| crystal | system | theory | remark | hole optical mass [m_e] | ωp (unscreened) [eV] |
|---|---|---|---|---|---|
| heavily doped SiGe (F-43m) with 3.12% substitution of Ge by B ([B] = 7.3×10²⁰ cm⁻³) | ordered alloy, neutral dopants in a periodic supercell, undoped r2SCAN lattice parameters, without SOC | TASK on r2SCAN geometries | the same calculation in HSE06 missed its lab check | 0.296 | 1.85 |
| heavily doped SiGe (F-43m) with 3.12% substitution of Ge by Ga ([Ga] = 7.3×10²⁰ cm⁻³) | ordered alloy, neutral dopants in a periodic supercell, undoped r2SCAN lattice parameters, without SOC | r²SCAN | the same calculation in HSE06 missed its lab check | 0.318 | 1.78 |